PbZnI4 in Cm | the learned potential PET-MAD, at its own relaxed structure and not DFT's | volume, as a learned potential alone relaxes it 42.82 Å³ per atom | formation energy, as a learned potential alone relaxes it -0.701 eV per atom | energy above rivals, as a learned potential alone relaxes it 41 meV per atom
Te2Se in C2 | rev-vdW-DF2 | calculated band gap 0.13 eV